First-principles data

Ag₂CdSnS₂Se₂ (#5), S_Sn×, 32-atom cell, from the pure elements | MACE-MPA-0 (machine-learned potential) | E_form 2.87 eV
In2Ga2P3As (P3m1), (11-20) surface, 10.1 Å film | HISS | calculated VBM–CBM gap 2.17 eV
Sn2HgS3 (I4/mmm), (100) surface, 8.1 Å film | SevenNet-l3i5 (machine-learned potential) | E_surf 0.06 J/m2
BaCu (#166), La_Ba, 1 in 14 | SevenNet-0 (machine-learned potential) | substitution energy 0.20 eV
Y₄C₂Te (#11) | v2-sregTM | electronic density of states near the Fermi level (within about 0.4 eV) 0.500 states/eV per atom
MgPd₅Te (#123), V_Mg×, 28-atom cell | HSE12 | electronic density of states near the Fermi level (within about 0.4 eV) 0.247 states/eV per atom
CrMn2Si (Fm-3m), (110) surface, 3.9 Å film | PBEsol+DMFT | largest local d moment surviving at long times in the paramagnet 1.292 μB | largest instantaneous d-shell moment m_inst 2.374 μB | mass enhancement factor 2.554
Zn₄S₃Se (#8), V_S× (site 1 of 6), 32-atom cell | HSE06 hybrid DFT | calculated largest eigenvalue gap in the neighborhood of the Fermi level 2.316 eV | calculated energy separation between the highest filled and lowest empty states 2.316 eV
Pt₄PdAu (#123) | EAM (force field) | bulk modulus K 235 GPa
Ba₂Sn₃O₈ (#12), (110)-oriented surface, 5.7 Å film | HSE06 hybrid DFT | E_surf 0.81 J/m2
Mo₂Al (#164), (10-11)-oriented surface, 4.4 Å film | HSE12s | electronic density of states near the Fermi level (within about 0.2 eV) 0.708 states/eV per atom
NiSn, film with its surfaces parallel to the (11-20) planes, about 14 Å thick, with Al for the outermost Sn | r2SCAN meta-GGA | work function Φ 4.26 eV
Mn5Ir (P-62m), (10-10) surface, 11.3 Å film | r2SCAN meta-GGA | work function Φ 4.38 eV
TaNb5Co4Cu2 (I4/mmm) | HSE12s | calculated VBM–CBM gap 0.00 eV
Ag₂NiAu (#65) | DFT-LDA | electronic density of states near the Fermi level (within about 0.4 eV) 0.969 states/eV per atom
SrLaPd₂As₂ (#164), (11-20)-oriented surface, 4.3 Å film | GGA-PBEsol | work function Φ 3.98 eV